Computed values

stishovite (SiO2) [P42/mnm], (100) surface, 8.4 Å film by PBEsol -> electron affinity 3.95 eV [measured: SiO2 (amorphous): electron affinity = 0.9 eV (300 K, approximate)]